[DFT (r2SCAN)] GeRa2 (0 1 0) (Pnma): surface energy = 0.42 J/m²
[DFT (r2SCAN)] CoMgNi (0 0 1) (Imma): surface energy = 1.89 J/m²